Simulation summary

| formula | symmetry | functional | remark | magnetization M [Bohr magnetons per atom] |
|---|---|---|---|---|
| trigonal thallium bismuth chloride TlBiCl6 | #149 | optB86b-vdW | - | 0.00 |
| tetragonal barium gold germanide BaAu2Ge2 | #139 | DFT (PBE) | - | 0.00 |
| tetragonal cesium thallium chloride CsTl4Cl5 | #83 | r²SCAN+rVV10 | - | 0.00 |
| tetragonal EuCo2GeSi | #107 | r2SCAN meta-GGA | the magnetic order is undecided | 0.00 |